step from cyclo[C(CH3)CH(O)CHCCH]* and O* (initial state) to cyclo[C(CH3)CCCHCH(O)]* and OH* (final state) on the Ir(100) facet by r2SCAN+rVV10//rev-vdW-DF2 (remark: the same calculation in rev-vdW-DF2 missed its lab check) → Ea relative to separately adsorbed reactants 1.39 eV